Simulation summary

Formula; Space group; Theory; Result
Ir₂Ca₅ICl; I4/mcm; r2SCAN; "density 5.02 g/cm³; energy above competing phases 43 meV/atom; cohesive energy 4.00 eV/atom; states at Fermi level 0.37 per eV per atom"
Ga₃Zr₆Si; Amm2; r2SCAN; net magnetic moment 0.0 μB per atom